DFT results

NpSm₂K₂Se₆ (C2/m, no. 12) by r2SCAN+rVV10 -> hole mass (along a) 2.7 m_e, hole mass (along b) 11 m_e
RbCdCrBr6 (P312) by HSE06 -> calculated least direct gap 3.26 eV
IrSc₆O₁₂ (R3̄, no. 148) by r2SCAN -> largest spin moment within a sphere 1.18 μB
C₉H₇N₃OS (P1̄, no. 2) by r2SCAN+rVV10 -> gap slope with pressure -95.5 meV/GPa, calculated gap slope with log volume 1.09 eV, calculated least direct gap slope with log volume 0.63 eV, hydrostatic bulk modulus 11.4 GPa
Tl₂NaRbI₄ (P2/m, no. 10) by r2SCAN+rVV10 -> electron mass (at 5° from a) 0.35 m_e, electron mass (along b) 0.40 m_e, electron mass (at 5° from the normal to the ab plane) 0.80 m_e
ErHBrCl (P3̄m1, no. 164) by r2SCAN+rVV10 -> mean electron effective mass 1.40 electron masses
Rh₃Gd (P6₃/mmc, no. 194) by r2SCAN -> nearest neighbours (Rh–Rh) 2.61 Å, nearest neighbours (Gd–Rh) 3.01 Å
Ni₆La₃Sb₅ (Pmmn, no. 59) by r2SCAN -> calculated band gap 0.0 eV